Within r2SCAN+rVV10, P42/nmc HfO2(100), distorted by relaxation, on Fm-3m Ag(110) (remark: this method missed its lab check) is found to have a clamped-ion relative permittivity of the film in the thickness direction of 4.89.